DFT results

A surface Ir atom (bonded to 9 Ir, and to F of the adsorbate; level with the adsorbate-free surface's top heavy atom; one of 2 alike) beside reacted F2 (split into 2 × F (on Ir)) on pristine Ir(111) (coverage 0.98 per nm²) was studied in r²SCAN+rVV10 (remark: other products may be lower), where its shortest bond length Ir-Ir equals 2.68 Å, its longest bond length Ir-Ir equals 2.77 Å and its bond length Ir-F (to the adsorbate) equals 1.93 Å.